First-principles data

crystal & case & method & remark & adsorption energy with surface reaction, referenced to the gas-phase molecule (exothermic negative) [eV] \\
\hline
acetic acid adsorbed on Si(100)-(2×1), with one H on each dimer atom & coverage 0.85 per nm², reacted: 1 of its O on 1 Si, 1 of its C on 1 Si, inserted into a surface bond, and in the surface 1 Si-Si bond opened & HSE06-D3//r2SCAN+rVV10 & not checked against measurements; other products may be lower & -0.61 \\
HF on m-HfO2(-111) bearing 2.3 singly coordinated OH, 2.3 bridging OH and 2.3 molecular H2O per nm² & coverage 0.76 per nm², reacted: split into F (on Hf) and H (on O), 1 F-H bond opened & rev-vdW-DF2//r2SCAN+rVV10 & not checked against measurements; other products may be lower & -1.57 \\
BCl2 adsorbed on α-cristobalite SiO2(101) with 4.9 single silanols per nm² & coverage 0.61 per nm², reacted: split into BOHCl (with OH from the surface, unbound) and Cl (on Si), 1 B-Cl bond opened & rev-vdW-DF2//r2SCAN+rVV10 & the same calculation in r2SCAN+rVV10 missed its lab check; other products may be lower & -0.83 \\